Relaxed structures from a DFT study of these cases:
- the reaction Y(OCH3)2* + CH3OH(g) → Y(OCH3)3* + H* (on O) at a top Y atom (originally bonded to 5 O) on bare bixbyite Y2O3(111)
- the reaction Y(OCH3)3* + 3 H* (on O) → Y vacancy holding 3 H + Y(OCH3)3(g) at a top Y atom (originally bonded to 5 O) on bare bixbyite Y2O3(111)
- the reaction Y* + 3 CH3OH(g) → Y vacancy holding 3 H + Y(OCH3)3(g) at a top Y atom (originally bonded to 5 O) on bare bixbyite Y2O3(111)
- the etch reaction 1/2 Y2O3(s) + 3 CH3OH(g) → Y(OCH3)3(g) + 1.5 H2O(g) of bulk Y2O3 (Ia-3)
- a top Y atom (originally bonded to 5 O) carrying 2 OCH3 (the surface has 2 H on its O atoms) on bare bixbyite Y2O3(111)
- a top Y atom (originally bonded to 5 O) carrying 3 OCH3 (the surface has 3 H on its O atoms) on bare bixbyite Y2O3(111)

They can include metastable forms and reference structures, such as a clean host or a free molecule. Learned potentials proposed many of the starting structures, and made any amorphous part.

A slab (C3H12O75Y48), relaxed in r2SCAN+rVV10 with the first 40 atoms held:
138
Lattice="14.9658 0 0 -7.4829 12.9608 0 0 0 27.5" pbc="T T F"
O -0.028 6.558 6
O -1.793 9.699 6
O 1.81 9.658 6
O 3.585 6.307 6.317
O -3.818 6.697 6.316
O 0.222 12.912 6.317
O 9.199 3.11 6.449
O 7.665 6.412 6.45
O 10.955 0.029 6.457
O 5.573 3.434 6.451
O 2.027 3.454 6.459
O 9.457 9.473 6.458
Y -0.003 8.639 6.75
Y 7.278 2.026 6.811
Y 9.565 5.29 6.811
Y 5.596 5.64 6.811
Y -1.866 5.791 6.893
Y 3.394 8.45 6.894
Y -1.538 11.675 6.894
Y 11.103 2.109 7.04
Y 3.754 2.286 7.041
Y 1.62 5.534 7.039
Y 7.582 8.562 7.041
Y -3.504 8.785 7.039
Y 1.873 11.597 7.039
Y 0.318 2.337 7.259
Y -5.621 11.512 7.259
Y 5.294 12.068 7.259
O 1.976 0.774 7.368
O 13.301 1.325 7.368
O 7.161 10.857 7.368
O 5.379 0.816 7.641
O 11.563 4.25 7.64
O 5.496 7.889 7.642
O -0.355 4.382 7.806
O 3.86 10.463 7.805
O -3.515 11.071 7.805
O -1.696 7.598 8.076
O 1.743 7.694 8.076
O -0.058 10.624 8.076
O 7.54 2.288 8.981
O 5.67 5.269 8.971
O 9.206 5.381 8.985
O 10.993 1.92 9.231
O 3.638 2.485 9.215
O 7.812 8.565 9.21
O -4.065 8.648 9.347
O 2.008 5.139 9.351
O -5.812 11.668 9.432
O 2.023 12.133 9.354
O 5.53 12.143 9.439
O 0.275 2.097 9.455
Y 2.141 0.883 9.814
Y 5.605 1.302 9.847
Y 5.844 7.453 9.788
Y 7.196 10.667 9.85
Y 13.106 1.374 9.916
Y 11.014 4.178 9.854
Y 0 4.32 10.003
Y 7.479 4.314 10.014
Y -3.748 10.798 10.001
Y 3.73 10.817 10.018
Y 9.087 1.17 10.184
Y 3.933 4.49 10.179
Y 1.829 7.283 10.204
Y 9.386 7.284 10.208
Y -2.13 7.761 10.185
Y 0.257 10.907 10.231
O -0.256 6.521 10.57
O 2.004 9.482 10.644
O -1.757 9.947 10.588
O 4.034 0.002 10.685
O -2.005 3.495 10.701
O 5.467 9.446 10.676
O 3.954 6.749 10.809
O 7.18 0.045 10.913
O 11.328 6.19 10.882
O 5.757 3.232 11.07
O 9.244 3.425 11.143
O 7.358 6.338 11.064
O 1.681 1.044 11.956
O 7.543 10.96 12.009
O 13.135 0.852 12.065
O 0.347 4.256 12.228
O -4.03 10.602 12.179
O 3.779 11.188 12.204
O 9.478 0.818 12.285
O 9.461 7.746 12.347
O 3.37 4.4 12.365
O -1.871 7.843 12.51
O 0.183 10.599 12.536
O 1.671 7.354 12.73
Y -0.287 6.308 12.753
Y -2.001 10.039 12.839
Y 2.216 9.658 12.893
Y 5.643 9.965 12.887
Y -1.635 3.125 12.979
Y 3.802 6.575 12.973
Y -3.939 12.829 12.995
Y 1.826 2.854 13.139
Y -3.641 6.678 13.099
Y 0.046 0.027 13.172
Y 5.247 3.427 13.16
Y 7.606 6.69 13.195
Y 0.16 12.714 13.197
Y 9.417 2.839 13.291
Y 9.163 9.873 13.291
Y 11.272 0.148 13.372
O 4.071 8.622 13.534
O -2.058 5.253 13.593
O 5.722 5.55 13.616
O -1.913 12.129 13.619
O 3.769 1.971 13.746
O 11.417 2.411 13.669
O 7.133 2.218 13.777
O 7.254 8.701 13.768
O 9.359 5.22 13.933
O 0.015 2.065 14.028
O -5.683 11.942 14.041
O 2.074 11.473 14.315
O 5.684 11.908 14.303
O -3.842 8.743 14.372
O 9.382 1.095 14.877
C 6.84 2.185 15.166
H 5.827 11.72 15.235
C 9.56 5.1 15.337
H -3.687 8.841 15.315
H 1.988 11.631 15.257
H 5.832 2.587 15.392
H 6.821 1.165 15.568
H 9.91 4.093 15.624
H 10.333 5.79 15.707
H 7.56 2.762 15.758
H 8.64 5.304 15.902
C 9.838 1.126 16.189
H 10.782 1.693 16.282
H 10.038 0.114 16.594
H 9.116 1.585 16.888

A slab (C3H12O75Y48), relaxed in r2SCAN+rVV10 with the first 40 atoms held:
138
Lattice="14.9658 0 0 -7.4829 12.9608 0 0 0 27.5" pbc="T T F"
O -0.028 6.558 6
O -1.793 9.699 6
O 1.81 9.658 6
O 3.585 6.307 6.317
O -3.818 6.697 6.316
O 0.222 12.912 6.317
O 9.199 3.11 6.449
O 7.665 6.412 6.45
O 10.955 0.029 6.457
O 5.573 3.434 6.451
O 2.027 3.454 6.459
O 9.457 9.473 6.458
Y -0.003 8.639 6.75
Y 7.278 2.026 6.811
Y 9.565 5.29 6.811
Y 5.596 5.64 6.811
Y -1.866 5.791 6.893
Y 3.394 8.45 6.894
Y -1.538 11.675 6.894
Y 11.103 2.109 7.04
Y 3.754 2.286 7.041
Y 1.62 5.534 7.039
Y 7.582 8.562 7.041
Y -3.504 8.785 7.039
Y 1.873 11.597 7.039
Y 0.318 2.337 7.259
Y -5.621 11.512 7.259
Y 5.294 12.068 7.259
O 1.976 0.774 7.368
O 13.301 1.325 7.368
O 7.161 10.857 7.368
O 5.379 0.816 7.641
O 11.563 4.25 7.64
O 5.496 7.889 7.642
O -0.355 4.382 7.806
O 3.86 10.463 7.805
O -3.515 11.071 7.805
O -1.696 7.598 8.076
O 1.743 7.694 8.076
O -0.058 10.624 8.076
O 7.54 2.288 8.98
O 5.671 5.269 8.971
O 9.206 5.381 8.985
O 10.992 1.92 9.232
O 3.638 2.485 9.215
O 7.812 8.565 9.209
O -4.064 8.648 9.347
O 2.008 5.139 9.351
O -5.812 11.668 9.432
O 2.024 12.132 9.354
O 5.53 12.143 9.439
O 0.275 2.097 9.455
Y 2.142 0.882 9.813
Y 5.605 1.302 9.847
Y 5.844 7.452 9.788
Y 7.196 10.667 9.85
Y 13.106 1.374 9.916
Y 11.014 4.178 9.854
Y 0 4.32 10.003
Y 7.479 4.313 10.014
Y -3.748 10.799 10.001
Y 3.73 10.817 10.018
Y 9.086 1.17 10.184
Y 3.933 4.49 10.179
Y 1.828 7.283 10.204
Y 9.387 7.284 10.208
Y -2.13 7.762 10.185
Y 0.257 10.908 10.231
O -0.256 6.52 10.57
O 2.004 9.482 10.644
O -1.757 9.947 10.588
O 4.034 0.002 10.685
O -2.005 3.495 10.701
O 5.467 9.445 10.676
O 3.954 6.749 10.808
O 7.18 0.045 10.912
O 11.328 6.19 10.881
O 5.757 3.231 11.07
O 9.244 3.425 11.143
O 7.359 6.338 11.065
O 1.681 1.044 11.955
O 7.542 10.96 12.009
O 13.135 0.852 12.065
O 0.346 4.256 12.228
O -4.029 10.602 12.18
O 3.78 11.187 12.205
O 9.479 0.817 12.284
O 9.461 7.745 12.346
O 3.37 4.4 12.365
O -1.871 7.844 12.51
O 0.183 10.6 12.536
O 1.671 7.354 12.73
Y -0.287 6.307 12.753
Y -1.999 10.04 12.839
Y 2.216 9.657 12.892
Y 5.643 9.964 12.887
Y -1.636 3.125 12.98
Y 3.803 6.575 12.973
Y -3.939 12.829 12.994
Y 1.827 2.854 13.138
Y -3.642 6.678 13.099
Y 0.046 0.027 13.172
Y 5.247 3.428 13.159
Y 7.608 6.688 13.196
Y 0.163 12.714 13.199
Y 9.416 2.839 13.291
Y 9.164 9.873 13.291
Y 11.272 0.148 13.372
O 4.071 8.622 13.535
O -2.059 5.253 13.594
O 5.723 5.551 13.618
O -1.913 12.13 13.619
O 3.769 1.971 13.744
O 11.416 2.41 13.671
O 7.132 2.22 13.775
O 7.254 8.698 13.769
O 9.369 5.217 13.93
O 0.016 2.065 14.027
O -5.683 11.941 14.04
O 2.072 11.471 14.315
O 5.683 11.907 14.303
O -3.845 8.741 14.372
O 9.376 1.092 14.876
C 6.829 2.177 15.161
H 5.826 11.721 15.236
C 9.599 5.093 15.327
H -3.69 8.837 15.316
H 1.991 11.628 15.258
H 5.837 2.615 15.388
H 6.764 1.152 15.546
H 9.757 4.045 15.638
H 10.509 5.622 15.648
H 7.565 2.716 15.767
H 8.759 5.481 15.921
C 9.825 1.117 16.19
H 10.742 1.723 16.301
H 10.071 0.106 16.575
H 9.08 1.526 16.894

A slab (C3H12O75Y48), relaxed in r2SCAN+rVV10 with the first 40 atoms held:
138
Lattice="14.9658 0 0 -7.4829 12.9608 0 0 0 27.5" pbc="T T F"
O -0.028 6.558 6
O -1.793 9.699 6
O 1.81 9.658 6
O 3.585 6.307 6.317
O -3.818 6.697 6.316
O 0.222 12.912 6.317
O 9.199 3.11 6.449
O 7.665 6.412 6.45
O 10.955 0.029 6.457
O 5.573 3.434 6.451
O 2.027 3.454 6.459
O 9.457 9.473 6.458
Y -0.003 8.639 6.75
Y 7.278 2.026 6.811
Y 9.565 5.29 6.811
Y 5.596 5.64 6.811
Y -1.866 5.791 6.893
Y 3.394 8.45 6.894
Y -1.538 11.675 6.894
Y 11.103 2.109 7.04
Y 3.754 2.286 7.041
Y 1.62 5.534 7.039
Y 7.582 8.562 7.041
Y -3.504 8.785 7.039
Y 1.873 11.597 7.039
Y 0.318 2.337 7.259
Y -5.621 11.512 7.259
Y 5.294 12.068 7.259
O 1.976 0.774 7.368
O 13.301 1.325 7.368
O 7.161 10.857 7.368
O 5.379 0.816 7.641
O 11.563 4.25 7.64
O 5.496 7.889 7.642
O -0.355 4.382 7.806
O 3.86 10.463 7.805
O -3.515 11.071 7.805
O -1.696 7.598 8.076
O 1.743 7.694 8.076
O -0.058 10.624 8.076
O 7.539 2.288 8.981
O 5.67 5.269 8.972
O 9.206 5.381 8.985
O 10.992 1.92 9.232
O 3.638 2.485 9.215
O 7.812 8.565 9.21
O -4.065 8.648 9.346
O 2.009 5.139 9.351
O -5.812 11.668 9.432
O 2.023 12.132 9.354
O 5.53 12.143 9.439
O 0.276 2.097 9.455
Y 2.141 0.882 9.813
Y 5.605 1.302 9.846
Y 5.844 7.453 9.788
Y 7.196 10.667 9.85
Y 13.106 1.374 9.915
Y 11.013 4.178 9.855
Y 0.001 4.321 10.002
Y 7.479 4.314 10.014
Y -3.748 10.798 10.001
Y 3.73 10.818 10.018
Y 9.086 1.171 10.184
Y 3.934 4.49 10.18
Y 1.829 7.283 10.204
Y 9.386 7.284 10.208
Y -2.13 7.761 10.185
Y 0.257 10.906 10.23
O -0.255 6.521 10.57
O 2.004 9.482 10.645
O -1.757 9.946 10.587
O 4.034 0.002 10.685
O -2.004 3.496 10.7
O 5.467 9.445 10.677
O 3.955 6.749 10.81
O 7.179 0.044 10.912
O 11.328 6.189 10.881
O 5.758 3.231 11.072
O 9.243 3.424 11.142
O 7.359 6.338 11.065
O 1.681 1.044 11.955
O 7.542 10.96 12.009
O 13.137 0.852 12.064
O 0.348 4.257 12.227
O -4.03 10.601 12.179
O 3.779 11.188 12.206
O 9.476 0.817 12.286
O 9.461 7.745 12.346
O 3.372 4.399 12.367
O -1.871 7.843 12.509
O 0.181 10.597 12.535
O 1.672 7.354 12.731
Y -0.286 6.309 12.753
Y -2.001 10.038 12.839
Y 2.215 9.659 12.894
Y 5.643 9.965 12.888
Y -1.633 3.127 12.977
Y 3.803 6.575 12.974
Y -3.94 12.828 12.993
Y 1.827 2.854 13.138
Y -3.641 6.677 13.099
Y 0.045 0.027 13.172
Y 5.249 3.426 13.161
Y 7.608 6.688 13.196
Y 0.157 12.713 13.194
Y 9.416 2.839 13.292
Y 9.163 9.873 13.291
Y 11.272 0.151 13.372
O 4.071 8.623 13.535
O -2.056 5.255 13.595
O 5.725 5.548 13.617
O -1.916 12.128 13.617
O 3.768 1.97 13.745
O 11.418 2.416 13.66
O 7.133 2.206 13.778
O 7.254 8.699 13.769
O 9.365 5.218 13.931
O 0.016 2.066 14.028
O -5.684 11.941 14.04
O 2.067 11.477 14.314
O 5.683 11.909 14.303
O -3.843 8.742 14.372
O 9.397 1.103 14.881
C 6.824 2.151 15.165
H 5.827 11.722 15.235
C 9.576 5.095 15.331
H -3.689 8.838 15.315
H 1.988 11.643 15.256
H 5.769 2.42 15.365
H 6.932 1.142 15.58
H 9.716 4.045 15.647
H 10.49 5.612 15.661
H 7.461 2.817 15.76
H 8.735 5.494 15.914
C 9.85 1.149 16.194
H 10.789 1.724 16.285
H 10.058 0.142 16.608
H 9.122 1.608 16.886

A slab (C3H12O75Y48), relaxed in r2SCAN+rVV10 with the first 40 atoms held:
138
Lattice="14.9658 0 0 -7.4829 12.9608 0 0 0 27.5" pbc="T T F"
O -0.028 6.558 6
O -1.793 9.699 6
O 1.81 9.658 6
O 3.585 6.307 6.317
O -3.818 6.697 6.316
O 0.222 12.912 6.317
O 9.199 3.11 6.449
O 7.665 6.412 6.45
O 10.955 0.029 6.457
O 5.573 3.434 6.451
O 2.027 3.454 6.459
O 9.457 9.473 6.458
Y -0.003 8.639 6.75
Y 7.278 2.026 6.811
Y 9.565 5.29 6.811
Y 5.596 5.64 6.811
Y -1.866 5.791 6.893
Y 3.394 8.45 6.894
Y -1.538 11.675 6.894
Y 11.103 2.109 7.04
Y 3.754 2.286 7.041
Y 1.62 5.534 7.039
Y 7.582 8.562 7.041
Y -3.504 8.785 7.039
Y 1.873 11.597 7.039
Y 0.318 2.337 7.259
Y -5.621 11.512 7.259
Y 5.294 12.068 7.259
O 1.976 0.774 7.368
O 13.301 1.325 7.368
O 7.161 10.857 7.368
O 5.379 0.816 7.641
O 11.563 4.25 7.64
O 5.496 7.889 7.642
O -0.355 4.382 7.806
O 3.86 10.463 7.805
O -3.515 11.071 7.805
O -1.696 7.598 8.076
O 1.743 7.694 8.076
O -0.058 10.624 8.076
O 7.544 2.288 8.992
O 5.674 5.26 8.979
O 9.201 5.376 8.986
O 10.995 1.919 9.228
O 3.643 2.495 9.218
O 7.81 8.557 9.213
O -4.07 8.648 9.345
O 1.997 5.135 9.352
O -5.817 11.673 9.431
O 2.027 12.134 9.359
O 5.53 12.142 9.441
O 0.275 2.092 9.451
Y 2.146 0.883 9.811
Y 5.851 7.438 9.8
Y 5.599 1.32 9.851
Y 13.111 1.38 9.892
Y 11.021 4.19 9.852
Y 7.196 10.658 9.854
Y -0.006 4.312 10.012
Y 7.484 4.313 10.038
Y -3.751 10.797 9.999
Y 3.733 10.795 10.005
Y 9.1 1.174 10.193
Y 3.921 4.508 10.184
Y 1.799 7.296 10.195
Y 9.383 7.279 10.222
Y -2.132 7.763 10.183
Y 0.25 10.899 10.219
O -0.271 6.498 10.554
O 1.992 9.497 10.64
O -1.76 9.953 10.584
O 4.038 0.006 10.677
O 12.949 3.477 10.726
O 5.471 9.43 10.681
O 3.921 6.778 10.771
O 7.185 0.05 10.899
O 11.335 6.192 10.864
O 5.76 3.238 11.12
O 7.363 6.308 11.092
O 9.276 3.437 11.155
O 1.697 1.048 11.958
O 7.544 10.94 12.015
O 13.144 0.859 12.051
O 0.342 4.231 12.234
O -4.049 10.599 12.165
O 3.789 11.171 12.176
O 9.502 0.858 12.311
O 3.346 4.44 12.367
O 9.462 7.722 12.354
O -1.84 7.848 12.49
O 0.172 10.57 12.558
Y -0.295 6.299 12.742
O 1.599 7.433 12.706
Y -2.031 10.024 12.848
Y 2.2 9.717 12.892
Y 5.665 9.897 12.901
Y -1.658 3.11 13.022
Y 3.713 6.662 12.952
Y -3.932 12.843 12.988
Y 1.838 2.857 13.144
Y -3.629 6.698 13.096
Y 0.127 12.683 13.132
Y 0.078 0.007 13.169
Y 5.237 3.595 13.192
Y 11.38 0.129 13.254
Y 9.406 2.892 13.299
Y 7.618 6.549 13.251
Y 9.16 9.838 13.285
O -2.044 5.23 13.573
O 5.535 5.786 13.613
O 4.004 8.693 13.589
O -1.935 12.124 13.585
O 3.83 2.014 13.722
O 7.446 4.013 13.765
O 7.264 8.626 13.757
O 11.381 2.305 13.851
O 0.017 2.052 14.025
O -5.675 11.934 14.035
O 9.734 5.341 14.094
O -3.774 8.811 14.339
O 2.109 11.716 14.312
O 5.712 11.877 14.269
O 8.049 1.435 14.569
C 7.308 4.133 15.155
H 5.825 11.716 15.21
H -3.66 8.874 15.291
H 2.005 11.696 15.266
C 10.272 5.318 15.406
H 6.386 3.649 15.539
H 7.24 5.18 15.496
H 10.734 4.35 15.637
H 11.08 6.063 15.552
H 8.128 3.658 15.709
C 7.871 1.003 15.887
H -0.067 12.956 15.935
H 9.512 5.546 16.163
H 8.825 0.955 16.436
H 7.194 1.655 16.456

A slab (C3H12O75Y48), relaxed in r2SCAN+rVV10 with the first 40 atoms held:
138
Lattice="14.9658 0 0 -7.4829 12.9608 0 0 0 27.5" pbc="T T F"
O -0.028 6.558 6
O -1.793 9.699 6
O 1.81 9.658 6
O 3.585 6.307 6.317
O -3.818 6.697 6.316
O 0.222 12.912 6.317
O 9.199 3.11 6.449
O 7.665 6.412 6.45
O 10.955 0.029 6.457
O 5.573 3.434 6.451
O 2.027 3.454 6.459
O 9.457 9.473 6.458
Y -0.003 8.639 6.75
Y 7.278 2.026 6.811
Y 9.565 5.29 6.811
Y 5.596 5.64 6.811
Y -1.866 5.791 6.893
Y 3.394 8.45 6.894
Y -1.538 11.675 6.894
Y 11.103 2.109 7.04
Y 3.754 2.286 7.041
Y 1.62 5.534 7.039
Y 7.582 8.562 7.041
Y -3.504 8.785 7.039
Y 1.873 11.597 7.039
Y 0.318 2.337 7.259
Y -5.621 11.512 7.259
Y 5.294 12.068 7.259
O 1.976 0.774 7.368
O 13.301 1.325 7.368
O 7.161 10.857 7.368
O 5.379 0.816 7.641
O 11.563 4.25 7.64
O 5.496 7.889 7.642
O -0.355 4.382 7.806
O 3.86 10.463 7.805
O -3.515 11.071 7.805
O -1.696 7.598 8.076
O 1.743 7.694 8.076
O -0.058 10.624 8.076
O 7.569 2.274 9.031
O 5.676 5.268 9.005
O 9.203 5.376 9.011
O 11.024 1.889 9.199
O 3.599 2.476 9.195
O 7.818 8.601 9.198
O 1.999 5.14 9.346
O -4.062 8.645 9.344
O -5.813 11.67 9.43
O 2.024 12.119 9.37
O 0.278 2.094 9.454
O 5.528 12.152 9.456
Y 2.138 0.88 9.807
Y 5.612 1.315 9.817
Y 11.048 4.208 9.808
Y 5.821 7.464 9.794
Y 13.101 1.393 9.856
Y 7.198 10.661 9.871
Y 0.02 4.319 9.994
Y -3.77 10.784 9.999
Y 3.73 10.778 10.005
Y 9.13 1.172 10.213
Y 3.937 4.482 10.188
Y 1.822 7.274 10.203
Y 9.36 7.279 10.183
Y -2.134 7.755 10.185
Y 0.249 10.892 10.221
Y 7.478 4.309 10.284
O -0.265 6.501 10.576
O 1.971 9.469 10.646
O -1.779 9.944 10.609
O -1.983 3.505 10.7
O 5.471 9.475 10.709
O -3.433 12.951 10.671
O 3.928 6.765 10.822
O 7.192 0.033 10.915
O 11.341 6.192 10.881
O 5.617 3.161 11.025
O 7.343 6.467 11.016
O 9.471 3.34 11.054
O 1.696 0.995 11.976
O 7.631 10.951 12.042
O 13.061 0.98 12.055
O 0.34 4.219 12.244
O -4.088 10.63 12.199
O 3.656 11.176 12.167
O 9.474 7.702 12.341
O 9.438 0.939 12.426
O 3.392 4.404 12.393
O -1.867 7.828 12.525
O 7.508 4.244 12.596
O 0.148 10.577 12.57
O 1.609 7.382 12.736
Y -0.295 6.299 12.751
Y -1.578 3.144 12.931
Y 2.164 9.671 12.886
Y -2.045 10.015 12.851
Y -3.876 12.872 12.893
Y 3.749 6.606 13.008
Y 5.652 9.952 12.993
Y 1.898 2.827 13.133
Y -3.651 6.657 13.089
Y 0.086 12.718 13.118
Y 14.842 0.008 13.156
Y 9.175 3.05 13.159
Y 5.424 3.529 13.168
Y 7.552 6.457 13.181
Y 9.118 9.691 13.24
Y 11.384 0.009 13.299
O -2.071 5.194 13.6
O 3.982 8.68 13.587
O -1.961 12.106 13.61
O 3.861 1.954 13.709
O 7.255 8.613 13.74
O 5.544 5.678 13.793
O 0.011 2.054 14.009
O 7.25 1.932 14.103
O 11.332 2.366 14.065
O 9.571 5.315 14.123
O 5.665 11.919 14.057
O -5.684 11.938 14.239
O -3.841 8.759 14.361
O 2.004 11.824 14.378
H -5.618 12.115 15.181
H -3.703 8.792 15.311
H 1.994 11.647 15.322
C 11.601 2.588 15.443
H 5.822 1.416 15.518
C 6.878 1.707 15.454
C 9.783 5.531 15.508
H 12.177 3.512 15.591
H 10.854 5.512 15.765
H 9.38 6.503 15.833
H 7.475 0.905 15.92
H 12.183 1.761 15.875
H 10.677 2.683 16.032
H 7.031 2.606 16.07
H 9.297 4.763 16.125

A slab (C3H12O75Y48), relaxed in r2SCAN+rVV10 with the first 40 atoms held:
138
Lattice="14.9658 0 0 -7.4829 12.9608 0 0 0 27.5" pbc="T T F"
O -0.028 6.558 6
O -1.793 9.699 6
O 1.81 9.658 6
O 3.585 6.307 6.317
O -3.818 6.697 6.316
O 0.222 12.912 6.317
O 9.199 3.11 6.449
O 7.665 6.412 6.45
O 10.955 0.029 6.457
O 5.573 3.434 6.451
O 2.027 3.454 6.459
O 9.457 9.473 6.458
Y -0.003 8.639 6.75
Y 7.278 2.026 6.811
Y 9.565 5.29 6.811
Y 5.596 5.64 6.811
Y -1.866 5.791 6.893
Y 3.394 8.45 6.894
Y -1.538 11.675 6.894
Y 11.103 2.109 7.04
Y 3.754 2.286 7.041
Y 1.62 5.534 7.039
Y 7.582 8.562 7.041
Y -3.504 8.785 7.039
Y 1.873 11.597 7.039
Y 0.318 2.337 7.259
Y -5.621 11.512 7.259
Y 5.294 12.068 7.259
O 1.976 0.774 7.368
O 13.301 1.325 7.368
O 7.161 10.857 7.368
O 5.379 0.816 7.641
O 11.563 4.25 7.64
O 5.496 7.889 7.642
O -0.355 4.382 7.806
O 3.86 10.463 7.805
O -3.515 11.071 7.805
O -1.696 7.598 8.076
O 1.743 7.694 8.076
O -0.058 10.624 8.076
O 7.573 2.28 8.981
O 5.685 5.268 8.966
O 9.216 5.403 8.98
O 10.977 1.941 9.223
O 3.657 2.466 9.218
O 7.803 8.565 9.221
O 2.013 5.116 9.33
O 0.259 2.082 9.447
O -4.042 8.647 9.365
O -5.806 11.673 9.445
O 2.029 12.141 9.36
O 5.518 12.151 9.452
Y 5.6 1.299 9.834
Y 11.035 4.223 9.815
Y 5.803 7.457 9.823
Y 2.128 0.896 9.887
Y 13.096 1.391 9.873
Y 7.198 10.66 9.88
Y 0.008 4.311 9.99
Y 7.467 4.338 9.974
Y -3.746 10.797 10.013
Y 3.738 10.795 10.005
Y 9.107 1.167 10.183
Y 3.938 4.48 10.171
Y 1.831 7.242 10.207
Y 9.387 7.304 10.224
Y -2.081 7.741 10.213
Y 0.262 10.89 10.214
O -0.255 6.457 10.608
O 1.982 9.476 10.58
O -1.734 9.937 10.631
O 4.047 0.003 10.702
O 12.938 3.505 10.669
O 5.445 9.459 10.693
O 7.21 0.038 10.898
O 11.343 6.205 10.886
O 3.935 6.698 10.86
O 5.84 3.195 11.085
O 9.276 3.496 11.147
O 7.348 6.335 11.055
O 13.021 0.984 12.049
O 1.688 1.078 12.025
O 7.563 10.923 12.018
O 0.283 4.144 12.184
O -4.032 10.587 12.19
O 3.638 11.126 12.211
O 9.515 0.957 12.344
O 3.417 4.272 12.273
O 9.459 7.717 12.374
O 1.624 7.416 12.523
O -1.797 7.804 12.57
O 0.228 10.611 12.619
Y 2.181 9.544 12.787
Y -1.582 3.104 12.912
Y -0.188 6.195 12.853
Y -2.02 10.02 12.876
Y 5.624 9.952 12.996
Y -3.995 12.857 13.009
Y 3.61 6.432 13.117
Y -3.607 6.696 13.094
Y 0.091 12.729 13.114
Y 9.356 2.931 13.169
Y 5.247 3.395 13.157
Y 7.543 6.682 13.187
Y 1.822 2.969 13.322
Y 9.146 9.865 13.301
Y 3.951 12.944 13.318
Y 7.479 12.934 13.272
O -2.115 5.164 13.587
O 5.68 5.499 13.642
O 3.991 8.544 13.56
O -1.93 12.144 13.597
O 3.79 1.971 13.831
O 7.252 8.674 13.796
O 7.31 2.225 13.897
O 9.305 5.203 13.934
O -0.063 2.066 14.063
O 11.332 2.355 14.104
O -5.69 11.925 14.068
O 5.664 11.884 14.069
O 1.802 5.25 14.352
O -3.787 8.763 14.369
O 1.946 12.346 14.537
C 7.008 2.08 15.291
H 1.705 5.326 15.305
H -3.653 8.856 15.317
H 6.216 1.334 15.433
C 9.258 5.154 15.351
H 1.933 11.967 15.419
C 11.682 2.576 15.474
H 11.925 3.631 15.641
H 12.563 1.982 15.743
H 6.663 3.03 15.726
H 9.183 4.122 15.737
H 10.158 5.586 15.808
H 8.387 5.689 15.76
H 7.892 1.76 15.861
H 10.861 2.287 16.144
